Calculated properties

With r2SCAN, we obtain for V<sub>4</sub>Rh<sub>5</sub>Pt<sub>4</sub> (space group I4/m) a bulk modulus B<sub>0</sub> of 253 GPa.